Simulation summary

Within r²SCAN on HSE06 geometries, a defect pair of a carbon substitutional on nitrogen and a beryllium substitutional on boron in BN (space group F-43m) (charge -1, spin 1/2, about C3v symmetry, nucleus: N with 3 B at 1.53 Å and 1 Be at 1.63 Å, 2.76 Å from the atom with the most spin, mean of 3 alike) is found to have a ¹⁴N quadrupole coupling constant e²qQ/h of -2.04 MHz and a net spin within the atom's Voronoi cell of 0.024 electrons.